Calculated properties

[PBE0-D3(BJ)] gaseous SiHBr3: molecular dipole = 0.62 D, orbital energy of the HOMO, ε_HOMO = -8.55 eV, calculated ΔE_HOMO-LUMO = 7.35 eV, vibrational energy at 0 K = 32.9 kJ mol⁻¹, standard absolute entropy, 298 K = 348 J/(mol K)
[scalar-relativistic r²SCAN] isolated neutral Al–Co atom pair, lowest-lying state found, taken as positive with the positive pole at Co: electric dipole moment μ(r = 0.45 Å) = -0.27 D, electric dipole moment μ(r = 0.5 Å) = -0.45 D, electric dipole moment μ(r = 0.6 Å) = 2.07 D, electric dipole moment μ(r = 0.7 Å) = 1.32 D, electric dipole moment μ(r = 0.8 Å) = 3.03 D, electric dipole moment μ(r = 0.9 Å) = 2.94 D
[PBE0-D3(BJ)] gaseous TeH(iBu): permanent electric dipole moment = 1.53 D, highest occupied molecular orbital eigenvalue, ε_HOMO = -6.05 eV, calculated E_gap (HOMO-LUMO) = 5.43 eV, zero-point vibrational correction = 337.5 kJ mol⁻¹, S⦵(298 K) = 368 J/(mol K), harmonic vibrational frequency of the most intense IR band = 3122 cm^-1
[ωB97X-D3(BJ)] gaseous Si(CH3)3(OSi(OH)(OSiH3)2): net dipole moment = 0.91 D
[scalar-relativistic r²SCAN] isolated neutral Ag–La atom pair, lowest-lying state found, taken as positive with the positive pole at La: electric dipole moment μ(r = 0.8 Å) = -1.59 D, electric dipole moment μ(r = 0.9 Å) = -0.11 D, electric dipole moment μ(r = 1 Å) = 1.83 D, electric dipole moment μ(r = 1.1 Å) = 4.06 D, electric dipole moment μ(r = 1.2 Å) = 5.51 D, electric dipole moment μ(r = 1.3 Å) = 6.45 D
[PBE0-D3(BJ)] gaseous IrH(CO)4: molecular dipole = 0.58 D, orbital energy of the HOMO, ε_HOMO = -7.63 eV, calculated ΔE_HOMO-LUMO = 6.43 eV, vibrational energy at 0 K = 108.6 kJ mol⁻¹, standard absolute entropy, 298 K = 412 J/(mol K)
[rev-vdW-DF2] gaseous GaBC16H32O, the monomer of Ga2(C8H14BO)2(tBu)4 (C8H14BO has SMILES [O-]B1C2CCCC1CCC2), from the crystal with space group P1, 1 formula unit per primitive cell: permanent electric dipole moment (μ) = 2.18 D
[PBE0-D3(BJ)] gaseous IrBr (remark: spin-orbit coupling is treated only roughly): permanent electric dipole moment = 2.64 D, highest occupied molecular orbital eigenvalue, ε_HOMO = -6.71 eV, calculated E_gap (HOMO-LUMO) = 3.23 eV, zero-point vibrational correction = 1.7 kJ mol⁻¹, S⦵(298 K) = 267 J/(mol K), harmonic vibrational frequency of the most intense IR band = 278 cm^-1
[scalar-relativistic r²SCAN] an isolated pair of neutral N and Ba atoms, lowest electronic state found, positive if the Ba end is positive: electric dipole moment μ(r = 0.2 Å) = 3.04 D, electric dipole moment μ(r = 0.25 Å) = 2.52 D, electric dipole moment μ(r = 0.3 Å) = 4.83 D, electric dipole moment μ(r = 0.35 Å) = 3.62 D, electric dipole moment μ(r = 0.4 Å) = -0.21 D, electric dipole moment μ(r = 0.45 Å) = 0.72 D
[ωB97M-V without VV10//ωB97X-D3(BJ)] gaseous NEt2, name: diethylaminyl radical: net dipole moment = 1.59 D
[scalar-relativistic r²SCAN] isolated neutral Na–Lu atom pair, lowest-lying state found, taken as positive with the positive pole at Lu: electric dipole moment μ(r = 2 Å) = -1.17 D, electric dipole moment μ(r = 2.2 Å) = -1.42 D, electric dipole moment μ(r = 2.4 Å) = -1.60 D, electric dipole moment μ(r = 2.6 Å) = -1.80 D, electric dipole moment μ(r = 2.8 Å) = -1.05 D, electric dipole moment μ(r = 3 Å) = -1.29 D
[scalar-relativistic r²SCAN] isolated neutral He–Mg atom pair, lowest-lying state found, taken as positive with the positive pole at Mg: electric dipole moment μ(r = 1.2 Å) = -3.78 D, electric dipole moment μ(r = 1.3 Å) = -3.77 D, electric dipole moment μ(r = 1.4 Å) = -3.68 D, electric dipole moment μ(r = 1.5 Å) = -3.52 D, electric dipole moment μ(r = 1.6 Å) = -3.31 D, electric dipole moment μ(r = 1.8 Å) = -2.79 D
[rev-vdW-DF2] gaseous Ti(C18H24N2)(NMe2)2 (C18H24N2 has SMILES CC1(C)CC(C)(C)CC(c2ccc[n-]2)(c2ccc[n-]2)C1), from the crystal with space group P21/c, 4 formula units per primitive cell: permanent electric dipole moment (μ) = 4.28 D, average Ti–N bond length = 2.022 Å, average Ti–C bond length = 2.391 Å
[ωB97X-D3(BJ)] gaseous RuCpI: net dipole moment = 4.69 D
[ωB97X-D3(BJ)] gaseous Ga(C2H5)F2: net dipole moment = 3.73 D
[PBE0-D3(BJ)] gaseous GeMe2(NMe2)2: permanent electric dipole moment = 0.95 D, highest occupied molecular orbital eigenvalue, ε_HOMO = -5.84 eV, calculated E_gap (HOMO-LUMO) = 5.55 eV, zero-point vibrational correction = 623.6 kJ mol⁻¹, S⦵(298 K) = 493 J/(mol K), harmonic vibrational frequency of the most intense IR band = 2943 cm^-1